We ran r2SCAN+rVV10 on the band of the antisymmetric Si-H stretch of SiH2 bonded to two Ge (one mode per cell) at the reacting site after the step SiH2(g) → SiH2* (at neighbouring atoms of two dimers in one row (bare Ge and bare Ge)) on clean, 2×1-reconstructed (001) face of silicon (2.4 nm² cell) (remark: the product may have lower forms) and found that its d_avg of the bonds involved in the stretching mode is 1.490 Å and its axial component of the bond's Cartesian interatomic force constant is 16.4 eV/Å².
When the band of the O-H stretch of OH bonded to Si (the higher in wavenumber of 2 such; one mode per cell) at the reacting site before the step O-SiH2I* + H2O → O-SiH2(OH)* + HI (earlier: SiH2I2 binds at O-H and loses I as HI) on α-cristobalite SiO2(101) surface with 4.9 single silanol groups per nm² (1.6 nm² cell) is calculated with r2SCAN+rVV10, the d_avg of the bonds involved in the stretching mode is 0.960 Å and the axial component of the bond's Cartesian interatomic force constant is 50.4 eV/Å².